crystal  symmetry  case  functional  remark  result
Co3 Fe5  Im-3m  (111) in-plane biaxial strain of +3%  EAM (force field)  -  volume 12.0 Å³/atom
Hf4 Sn1 Zn1  C2/m  (001) in-plane biaxial strain of +1.5%  revPBE  -  volume 21.7 Å³/atom
Cd1 Pb4 Se5  I-4m2  -  PET-MAD-S 1.6 (machine-learned potential)  -  lowest optical phonon at the zone centre (negative if imaginary) -44.12 cm⁻¹
Mo2 Si3 Zr3  P63/mcm  -  r2SCAN  -  density 6.715 g/cm³; mean distance to the nearest neighbour 2.680 Å; lattice constant a 7.729 Å; lattice constant c 5.257 Å; mean distance from the Mo site to its 8 nearest neighbours 2.686 Å
Fe2 Pd1  P-3m1  -  LDA  -  magnetic moment 1.96 μB/atom
CdHgZn2S4  Cm  -2.4% biaxial strain in the (010) plane  Stillinger-Weber (force field)  -  volume 21.7 Å³/atom
Ti2AlN  P63/mmc  -  r2SCAN  -  density of states within about 0.2 eV of the Fermi level 0.444 states/eV per atom
Cs2 La1 O8 Ta2  P4/mmm  -  r2SCAN  doubtful: it includes the strain energy of another functional's geometry  formation energy -2.80 eV/atom
Ti2Cl3Br3  Pm  -  PBE+D3(BJ)  -  mean distance from the Ti site to its 6 nearest neighbours 2.482 Å
CdI2-type MgBr2  -  (0001) in-plane biaxial strain of -0.5%  PET-OMat-S+D3(BJ) (machine-learned potential)  -  energy relative to the unstrained cell 0.329 meV/atom; mean in-plane stress, positive in tension -0.409 GPa
h-MgO  -  ε_[0001] = +2.25%, uniaxial  PBE  -  energy relative to the unstrained cell 3.152 meV/atom; uniaxial stress, positive in tension 3.963 GPa
PtCoO2  R-3m  -  r2SCAN  doubtful  density of states within about 0.2 eV of the Fermi level 0.132 states/eV per atom